Computed values

We ran r²SCAN+rVV10 on a surface O atom (bonded to H and Hf, and to Si of the adsorbate; donating an H bond to O; 0.2 Å above the adsorbate-free surface's top heavy atom) beside intact adsorbed SiI4 on hydroxylated monoclinic HfO2(-111), with 2.3 terminal OH and 2.3 bridging OH per nm² (coverage 0.76 per nm²) (remark: partly dissociated, with a bond stretched by over 18%; at best metastable, as a reacted form is lower) and found that its d(O–H) is 0.99 Å, its d(O–Hf) is 2.33 Å, its oxygen–silicon bond distance to the adsorbate is 1.69 Å and its r(H···O) as hydrogen-bond donor is 1.83 Å.